Calculated properties

silicon (100) surface in the 2×1 reconstruction with one hydrogen atom at each end of every dimer, etch step (*Si)2(*SiH)SiH + H(g) → (*Si)(*SiH)SiH2 + *Si (H• breaking the Si-Si back bond; doped with P; P in place of a subsurface Si, two bonds from the site), simulation box with 1.18 nm² in-plane area by r2SCAN+rVV10 (remark: a state is metallic, and so sensitive to the k-mesh; for very heavy doping, and the dopant's effect is uncertain by about 0.1 eV) => vibrational zero-point correction to the product energy with respect to the infinitely separated reactants 0.19 eV